We ran r2SCAN meta-GGA on tetragonal Mn2Rh2Al (I4/mmm) and found that its volume per atom is 13.8 Å3/atom. We ran r2SCAN meta-GGA on monoclinic Li6Mn2ON2S (Pc) and found that its volume per atom is 11.4 Å3/atom. When orthorhombic CaHfGe2 (Pmmn) is calculated with r2SCAN meta-GGA, the volume per atom is 20.8 Å3/atom. We ran r2SCAN meta-GGA on tetragonal Hg2SiSF6 (I-42d) (no spin) and found that its volume per atom is 14.4 Å3/atom. When monoclinic SrNbVO6 (P2_1/c) is calculated with r2SCAN meta-GGA, the volume per atom is 16.8 Å3/atom. We ran r2SCAN meta-GGA on FePdSi (Pnma) (no spin) and found that its volume per atom is 12.4 Å3/atom. We ran r²SCAN+U on triclinic Ni2MoO5 (P-1) and found that its volume per atom is 11.7 Å3/atom. When Cu2HfRuS5 (Pmn21) is calculated with r²SCAN+rVV10, the volume per atom is 16.9 Å3/atom. When spinel ZnSc2S4 is calculated with r2SCAN meta-GGA, the volume per atom is 20.6 Å3/atom. When Be7B2C3 (R3m) is calculated with r2SCAN meta-GGA, the volume per atom is 6.7 Å3/atom. We ran r²SCAN+U on CeAgCl6 (P21/c) and found that its volume per atom is 28.4 Å3/atom. We ran r2SCAN meta-GGA on In5C3 (P-1) and found that its volume per atom is 20.9 Å3/atom. When cubic Co4Ni8Zn3Ga (Pm-3m) is calculated with r2SCAN meta-GGA, the volume per atom is 11.4 Å3/atom. When monoclinic Sc2TiO5 (C2/m) is calculated with r²SCAN+U, the volume per atom is 12.3 Å3/atom. When AgPtAuO2 (P2/m) is calculated with r2SCAN meta-GGA, the volume per atom is 13.7 Å3/atom. When orthorhombic BaWF8 (Pmmn) is calculated with r2SCAN meta-GGA, the volume per atom is 13.0 Å3/atom.